BaCu2GeSe4 (I222) by DFT (r2SCAN) => directionally averaged hole effective mass (harmonic mean) 0.528 mₑ
BiSb3S4Br4 (P1) by rVV10 => directionally averaged hole effective mass (harmonic mean) 0.969 mₑ, G_VRH 11.20 GPa, E_VRH 29.19 GPa, highest Gamma-point phonon wavenumber of the calculated cell 292.9 1/cm, energy of mixing ΔE_mix (reference states: SbSBr and BiSBr, both in space group C2/m) -2.619 meV atom⁻¹, isotropic Poisson ratio (VRH) 0.303
YAgSSe (Cmm2) by MGGAC => directionally averaged hole effective mass (harmonic mean) 0.631 mₑ
ZnSbS3 (C2/m) by r2SCAN+rVV10+SOC => directionally averaged hole effective mass (harmonic mean) 0.668 mₑ
Ga4NAs2Sb (I-4) by HSEsol+SOC (remark: doubtful: the gap is so narrow that the bands may be inverted) => directionally averaged hole effective mass (harmonic mean) 0.107 mₑ
LiTiPtTl (F-43m) by DFT-PBEsol => directionally averaged hole effective mass (harmonic mean) 0.904 mₑ, G_VRH 47.78 GPa, E_VRH 127.8 GPa, C11 162.2 GPa, C12 116.2 GPa
ordered In0.25Al0.75P0.5Sb0.5 (Cm) by DFT-PBEsol => directionally averaged hole effective mass (harmonic mean) 0.195 mₑ
BaSrCa2O4 (Cmmm) by DFT-PBEsol => directionally averaged hole effective mass (harmonic mean) 1.014 mₑ, G_VRH 55.47 GPa, E_VRH 139.5 GPa, highest Gamma-point phonon wavenumber of the calculated cell 485.5 1/cm, isotropic Poisson ratio (VRH) 0.257, speed of sound (longitudinal, polycrystalline) 6.024 km/s
CdAl2SeTe3 (P1) by EV93 (remark: doubtful) => directionally averaged hole effective mass (harmonic mean) 0.453 mₑ
Rb2Au2HfS4 (C222) by DFT (r2SCAN) => directionally averaged hole effective mass (harmonic mean) 0.726 mₑ
Zn7Se2S4Te (Cm) by DFT-PBEsol => directionally averaged hole effective mass (harmonic mean) 0.343 mₑ, G_VRH 31.00 GPa, E_VRH 80.92 GPa, highest Gamma-point phonon wavenumber of the calculated cell 323.9 1/cm, energy of mixing ΔE_mix (reference states: Zn7Se6Te and Zn7S6Te, both in space group Imm2) 5.077 meV atom⁻¹, isotropic Poisson ratio (VRH) 0.305
Mg2PbSiP4 (I-4) by rVV10 => directionally averaged hole effective mass (harmonic mean) 0.299 mₑ
AgPbAsO4 (P-1) by DFT-PBEsol => directionally averaged hole effective mass (harmonic mean) 2.105 mₑ, G_VRH 18.98 GPa, E_VRH 49.25 GPa, isotropic Poisson ratio (VRH) 0.298, speed of sound (longitudinal, polycrystalline) 3.057 km/s
Na2Be2SbAs (P-6m2), 1 + 1 superlattice by DFT-PBEsol => directionally averaged hole effective mass (harmonic mean) 0.304 mₑ, G_VRH 29.11 GPa, E_VRH 70.47 GPa, highest Gamma-point phonon wavenumber of the calculated cell 616.3 1/cm, isotropic Poisson ratio (VRH) 0.210, speed of sound (longitudinal, polycrystalline) 4.763 km/s
MgZn2WN4 (I-42m) by DFT-PBEsol (remark: doubtful) => directionally averaged hole effective mass (harmonic mean) 0.881 mₑ
LiIrBiAsO6 (R3) by DFT (r2SCAN) (remark: doubtful) => directionally averaged hole effective mass (harmonic mean) 3.946 mₑ